Calculated properties

crystal & symmetry & system & functional & lowest zone-centre optic mode frequency (negative when imaginary) [cm-1] \\
\hline
TaAu & P4/nmm & +2.4% uniaxial strain along [100], other dimensions held & hybrid DFT (HSE06) & 38.03 \\